Calculated properties

According to DFT-PBEsol, Ni4AlB4 (space group Immm) has a fully quasi-harmonic average linear thermal expansivity at room temperature using the PBEsol functional of 11.1 ppm/°C and a PBEsol share of the thermal expansion from γ > 0 modes offset by γ < 0 modes at room temperature of 0.0 %. According to DFT-PBEsol, Nb₅Si₃C Nowotny phase has a fully quasi-harmonic average linear thermal expansivity at room temperature using the PBEsol functional of 6.4 ppm/°C and a fraction of the positive thermal expansion canceled by negative-Grüneisen modes at room temperature (PBEsol) of 0.0 %. At the PBEsol, fully quasi-harmonic level, SnNb₄B₂S (space group No. 187) shows a fully quasi-harmonic average linear thermal expansivity at room temperature using the PBEsol functional of 6.6 ppm/°C. At the PBEsol, fully quasi-harmonic level, AlB2-type ZrB2 (space group P6/mmm) shows a fully quasi-harmonic average linear thermal expansivity at room temperature using the PBEsol functional of 4.9 ppm/°C. In experiments on it, the linear thermal expansion coefficient is 6 10⁻⁶/K (polycrystal, 298 to 1273 K). According to DFT-PBEsol, Fe₂LuB₆ (space group No. 71) has a fully quasi-harmonic average linear thermal expansivity at room temperature using the PBEsol functional of 6.4 ppm/°C and a fraction of the positive thermal expansion canceled by negative-Grüneisen modes at room temperature (PBEsol) of 0.0 %. At the DFT-PBEsol level, PbCaSr (space group No. 62) shows a fully quasi-harmonic average linear thermal expansivity at room temperature using the PBEsol functional of 18.8 ppm/°C and a PBEsol share of the thermal expansion from γ > 0 modes offset by γ < 0 modes at room temperature of 1 %. According to PBEsol, fully quasi-harmonic, LaVTcB6 (space group Imm2) has a fully quasi-harmonic average linear thermal expansivity at room temperature using the PBEsol functional of 6.1 ppm/°C. At the PBEsol, fully quasi-harmonic level, Hf₃B₂N₂ (space group No. 166) shows a fully quasi-harmonic average linear thermal expansivity at room temperature using the PBEsol functional of 6.1 ppm/°C. According to PBEsol, fully quasi-harmonic, RuPa (space group No. 63) has a fully quasi-harmonic average linear thermal expansivity at room temperature using the PBEsol functional of 8.4 ppm/°C. At the DFT-PBEsol level, Pd₃Yb₂Ge₅ (space group No. 72) shows a fully quasi-harmonic average linear thermal expansivity at room temperature using the PBEsol functional of 14.4 ppm/°C, a fraction of the positive thermal expansion canceled by negative-Grüneisen modes at room temperature (PBEsol) of 0.0 % and a PBEsol thermal expansion mismatch with 21 × 10⁻⁶/K (average linear coefficient at room temperature) of 7.7 ppm/°C. At the PBEsol, fully quasi-harmonic level, NaCl-type LaAs shows a fully quasi-harmonic average linear thermal expansivity at room temperature using the PBEsol functional of 10.0 ppm/°C. At the DFT-PBEsol level, GdMn2B6 (space group Immm) shows a fully quasi-harmonic average linear thermal expansivity at room temperature using the PBEsol functional of 5.6 ppm/°C and a PBEsol share of the thermal expansion from γ > 0 modes offset by γ < 0 modes at room temperature of 0.0 %. According to PBEsol, fully quasi-harmonic, PrRu2B2 (space group Fddd) has a fully quasi-harmonic average linear thermal expansivity at room temperature using the PBEsol functional of 5.1 ppm/°C. According to DFT-PBEsol, AlLa₃O (space group No. 221) has a fully quasi-harmonic average linear thermal expansivity at room temperature using the PBEsol functional of 9.9 ppm/°C, a fraction of the positive thermal expansion canceled by negative-Grüneisen modes at room temperature (PBEsol) of 0.0 % and an absolute value of the thermal pressure coefficient at room temperature (PBEsol) of 2.05 MPa/K. According to DFT-PBEsol, Ni3Si6As2P7 (space group Imm2) has a fully quasi-harmonic average linear thermal expansivity at room temperature using the PBEsol functional of 2.9 ppm/°C and a fraction of the positive thermal expansion canceled by negative-Grüneisen modes at room temperature (PBEsol) of 49 %. At the DFT-PBEsol level, Ni₂Co₇Gd₃B₆ (space group No. 65) shows a fully quasi-harmonic average linear thermal expansivity at room temperature using the PBEsol functional of 8.2 ppm/°C and a fraction of the positive thermal expansion canceled by negative-Grüneisen modes at room temperature (PBEsol) of 2 %. At the DFT-PBEsol level, OsMo₂B₂ (space group No. 58) shows a fully quasi-harmonic average linear thermal expansivity at room temperature using the PBEsol functional of 6.5 ppm/°C and a PBEsol share of the thermal expansion from γ > 0 modes offset by γ < 0 modes at room temperature of 0.0 %. According to PBEsol, fully quasi-harmonic, CuPa₂Si₃ (space group No. 187) has a fully quasi-harmonic average linear thermal expansivity at room temperature using the PBEsol functional of 8.3 ppm/°C. At the DFT-PBEsol level, GaMo₃Sc₂Si₃ (space group No. 2) shows a fully quasi-harmonic average linear thermal expansivity at room temperature using the PBEsol functional of 7.4 ppm/°C and a fraction of the positive thermal expansion canceled by negative-Grüneisen modes at room temperature (PBEsol) of 0.0 %. At the DFT-PBEsol level, Tl₃Hg₄Pd₂Pr (space group No. 139) shows a fully quasi-harmonic average linear thermal expansivity at room temperature using the PBEsol functional of 21.4 ppm/°C and a PBEsol share of the thermal expansion from γ > 0 modes offset by γ < 0 modes at room temperature of 1 %. According to PBEsol, fully quasi-harmonic, AlTc₂Ti (space group No. 225) has a fully quasi-harmonic average linear thermal expansivity at room temperature using the PBEsol functional of 9.7 ppm/°C. According to PBEsol, fully quasi-harmonic, RbB₆ (space group No. 221) has a fully quasi-harmonic average linear thermal expansivity at room temperature using the PBEsol functional of 5.3 ppm/°C. According to PBEsol, fully quasi-harmonic, AgZn (space group Pnma) has a fully quasi-harmonic average linear thermal expansivity at room temperature using the PBEsol functional of 24.4 ppm/°C. According to PBEsol, fully quasi-harmonic, SmMo2Si2C (space group P4/mmm) has a fully quasi-harmonic average linear thermal expansivity at room temperature using the PBEsol functional of 7.8 ppm/°C. According to DFT-PBEsol, Ir₄Rh₅Ti (space group No. 166) has a fully quasi-harmonic average linear thermal expansivity at room temperature using the PBEsol functional of 7.6 ppm/°C, a fraction of the positive thermal expansion canceled by negative-Grüneisen modes at room temperature (PBEsol) of 0.0 % and a PBEsol-calculated average linear TEC mismatch with a 8 × 10⁻⁶ K⁻¹ target in the range 300–1000 K of 0.3 ppm/°C. At the DFT-PBEsol level, PdRhLuGe₂ (space group No. 119) shows a fully quasi-harmonic average linear thermal expansivity at room temperature using the PBEsol functional of 13.8 ppm/°C and a fraction of the positive thermal expansion canceled by negative-Grüneisen modes at room temperature (PBEsol) of 1 %. According to PBEsol, fully quasi-harmonic, CrB₄ (space group No. 58) has a fully quasi-harmonic average linear thermal expansivity at room temperature using the PBEsol functional of 5.3 ppm/°C. According to PBEsol, fully quasi-harmonic, CsCl-type HgHo has a fully quasi-harmonic average linear thermal expansivity at room temperature using the PBEsol functional of 14.0 ppm/°C. At the DFT-PBEsol level, TaSmC₂ (space group No. 166) shows a fully quasi-harmonic average linear thermal expansivity at room temperature using the PBEsol functional of 7.6 ppm/°C, a fraction of the positive thermal expansion canceled by negative-Grüneisen modes at room temperature (PBEsol) of 0.0 % and an absolute value of the mean linear thermal expansion coefficient at room temperature (PBEsol) of 7.3 ppm/°C. At the PBEsol, fully quasi-harmonic level, HfZr2S (space group P-6m2) shows a fully quasi-harmonic average linear thermal expansivity at room temperature using the PBEsol functional of 8.9 ppm/°C. At the PBEsol, fully quasi-harmonic level, PaDyN₂ (space group No. 166) shows a fully quasi-harmonic average linear thermal expansivity at room temperature using the PBEsol functional of 6.5 ppm/°C. According to DFT-PBEsol, IrY₃ (space group No. 62) has a fully quasi-harmonic average linear thermal expansivity at room temperature using the PBEsol functional of 11.6 ppm/°C and a fraction of the positive thermal expansion canceled by negative-Grüneisen modes at room temperature (PBEsol) of 0.0 %.